{"formula": "BaMg2As2", "sg": "I4/mmm", "case": "(100) facet, 4.3 Å thick film", "xc": "LDA", "remark": "doubtful: it includes the strain energy of another functional's geometry", "surface formation energy [J m⁻²]": 0.73}
{"formula": "ScTiSi", "sg": "P4/nmm", "case": "(001) facet, 14.3 Å thick film", "xc": "r2SCAN+rVV10", "remark": "doubtful: it includes the strain energy of another functional's geometry", "surface formation energy [J m⁻²]": 1.22}
{"formula": "InAl4As2Sb3", "sg": "Cm", "case": "(010) facet, 6.4 Å thick film", "xc": "HSE06", "surface formation energy [J m⁻²]": 0.63}
{"formula": "CaZnPH", "sg": "P63mc", "case": "(11-20) surface, 9.9 Å film", "xc": "BLYP", "remark": "doubtful: it includes the strain energy of another functional's geometry", "surface formation energy [J m⁻²]": 0.63}
{"formula": "CaIrCoSi2", "sg": "I-4m2", "case": "(100) facet, 4.0 Å thick film", "xc": "HSE06", "remark": "doubtful: it includes the strain energy of another functional's geometry", "surface formation energy [J m⁻²]": 1.63}
{"formula": "La3In2Ga", "sg": "P-3m1", "case": "(10-10) surface, 18.8 Å film", "xc": "HSE06", "remark": "doubtful: it includes the strain energy of another functional's geometry", "surface formation energy [J m⁻²]": 0.91}
{"formula": "Hf2N", "sg": "P-3m1", "case": "(10-10) surface, 13.9 Å film", "xc": "r2SCAN", "surface formation energy [J m⁻²]": 2.78}
{"formula": "TaNbGe", "sg": "Pnma", "case": "(001) facet, 12.7 Å thick film", "xc": "PBEsol", "surface formation energy [J m⁻²]": 2.42}
{"formula": "Ba2GeO2S2", "sg": "P21/m", "case": "(010) facet, 9.2 Å thick film", "xc": "r2SCAN+D3(BJ)", "surface formation energy [J m⁻²]": 0.64}
{"formula": "BaCaO2", "sg": "Pnma", "case": "(010) surface, 5.5 Å film", "xc": "r2SCAN", "surface formation energy [J m⁻²]": 0.96}
{"formula": "MgAu7Al2", "sg": "I4/mmm", "case": "(110) facet, 8.5 Å thick film", "xc": "HSE06", "remark": "doubtful: it includes the strain energy of another functional's geometry", "surface formation energy [J m⁻²]": 0.92}
{"formula": "LaRuFeSi2", "sg": "I-4m2", "case": "(100) facet, 6.2 Å thick film", "xc": "vdW-DF-cx", "remark": "doubtful: it includes the strain energy of another functional's geometry", "surface formation energy [J m⁻²]": 2.24}